Simulation summary

With r2SCAN, we obtain for Li3Si (lithium silicide) in #194 a heat of formation of -0.15 eV per atom. With r2SCAN+rVV10, we obtain for O5 P1 V1 in #129 a computed bandgap of 1.86 eV.